formula  space group  system  method  remark  result
rutile MgF2  P42/mnm  C on F's site  HSE06  this charge state isn't settled  nearest-neighbour C–F distance, charge state +5 1.28 Å; magnitude of the C displacement from its lattice site for defect charge +5 1.97 Å; nearest-neighbour C–F distance, charge state +3 1.29 Å; magnitude of the C displacement from its lattice site for defect charge +3 1.44 Å; nearest-neighbour C–F distance, charge state +2 1.43 Å; magnitude of the C displacement from its lattice site for defect charge +2 1.63 Å
α-AlF3  -  C atom occupying an Al lattice site (CAl)  HSE06  -  nearest-neighbour C–F distance, charge state -2 1.25 Å; magnitude of the C displacement from its lattice site for defect charge -2 1.59 Å; nearest-neighbour C–F distance, charge state -3 1.35 Å; magnitude of the C displacement from its lattice site for defect charge -3 1.80 Å